First-principles data

With ωB97M-V/SMD//B3LYP-D4, we obtain for the aqueous reaction CH3C(O)OOH + [SiH(OH)(BH3)(SiH3)]⁻ → CH3COOH + [Si(OH)2(BH3)(SiH3)]⁻ (undissociated molecules at 1 mol/L in pure water, no explicit solvent) (remark: checked against only a few measurements) a Gibbs energy of reaction at 25 °C of -436.1 kJ/mol and an electronic energy of reaction of -446.6 kJ/mol. With r2SCAN meta-GGA, we obtain for an O atom (neighbours Ga at 1.92 Å (which has 4 O), In at 2.04 Å (5 O), In at 2.08 Å (4 O); 2.49 Å from the defect) at an O vacancy holding one H (charge -1; as H on metal; the missing O was bonded to 1 In, 1 Ga and 2 Zn; nearest metals Zn at 1.7 Å, Ga at 2.0 Å, Zn at 2.3 Å, In at 2.5 Å and Zn at 3.2 Å) in InGaZnO4 in a low-density amorphous state at 4.75 g/cm³ (remark: not checked against measurements; a learned potential made the glass; it may ionize in a larger cell; metals trap two of the electrons, and in HSE06 such forms are almost never as stable as charge +1; without the cell's charged background, about 0.2 eV higher per unit of positive charge; with the core hole its sign may differ) an initial-state O 1s binding-energy shift (relative to its element's mean in the defect-free film) of -0.21 eV and an initial-state O 1s binding-energy shift (relative to the same atom without the defect) of -0.78 eV.